First-principles data

r2SCAN+rVV10 predicts that LiAgMgTe2 [Pmc21, No. 26] has a formation energy from the elements of -0.72 eV per atom.
r2SCAN meta-GGA predicts that HoPd2Ge2 [I4/mmm] (remark: 4f moments left out) has a magnetization M of 0.00 μ_B/atom.